Simulation summary

molybdic anhydride, nanosheet, biaxially strained in plane by +3% / LDA / hole mass (harmonic mean over directions): 1.273 m_e
orthorhombic ZnCdSeTe (space group Pmm2, #25) / GW (G0W0@PBE) / calculated smallest direct gap: 1.075 eV
La2Hf2O7 (space group Cmc21) / SevenNet-l3i5 (machine-learned potential) / shear modulus (Hill average): 55.91 GPa / Young's modulus (Hill average): 143.9 GPa / Poisson's ratio (Hill average): 0.287 / longitudinal speed of sound in a polycrystal: 4.959 km/s / transverse speed of sound in a polycrystal: 2.710 km/s / elastic Debye temperature: 366.4 K
rhombohedral Al2YLaO6 (space group R32, #155) / LDA / calculated smallest direct gap: 4.580 eV
cubic cesium lanthanum lithium bromide (space group Fm-3m, #225), same cell size and shape as Cs2LiLaCl6 / PBEsol (remark: without LO-TO splitting) / highest zone-center phonon frequency: 343 cm-1
high-temperature clinoenstatite (magnesium metasilicate) / PW91 / calculated smallest direct gap: 4.787 eV; vs lab value: MgSiO3 (enstatite, Pbca): band gap = 8.8 eV (300 K, normal-incidence specular reflectance)
tetragonal Ga2PAs (space group P-4m2, #115), strained +1.5% in shear between [110] and [001] / PBE / lowest optical phonon at the zone centre (negative if imaginary): 70.01 cm⁻¹
Rb2Ni3SnF12 (space group R-3m) / r2SCAN / calculated gap between filled and empty bands at the mesh's k-points, which can be wider than the band gap (0 if under 0.1 eV): 2.15 eV
Ga2TeSe, nanosheet, +2% in-plane uniaxial strain perpendicular to the shortest lattice vector / PBEsol (remark: doubtful) / electron affinity: 4.3 eV
tetragonal ZnMg2O3 (space group I4/mmm, #139), (001) in-plane biaxial strain of -1.6% / PBEsol / volume: 9 Å³/atom
SnGeSi2O8 (space group Imm2) / PBEsol / transverse speed of sound in a polycrystal: 4.810 km/s / elastic Debye temperature: 756.8 K
Co3Cu3Sn2 (space group R-3m) / MACE-MPA-0 (machine-learned potential) / volume: 13 Å³/atom
hexagonal tantalum(IV) selenide (space group P63/mmc, #194) / PBE+D3(BJ) / lowest optical phonon at the zone centre (negative if imaginary): 18.68 cm⁻¹
monoclinic Cu3Ni2 (space group C2/m, #12) / r2SCAN / lattice constant a: 7.850 Å / lattice constant b: 3.542 Å / lattice constant c: 5.557 Å / density: 9.302 g/cm³ / mean distance to the nearest neighbour: 2.482 Å / β of the conventional cell: 134.6 °
Pb2SeTe (space group Pmc21), -1.5% biaxial strain in the (100) plane / GFN1-xTB (tight binding) / volume: 29 Å³/atom
B2 nickel monoaluminide (space group Pm-3m, #221), (001) in-plane biaxial strain of -0.5% / revPBE / density of states within about 0.2 eV of the Fermi level: 0.429 states/eV per atom / mean Fermi velocity: 7.151 10⁵ m/s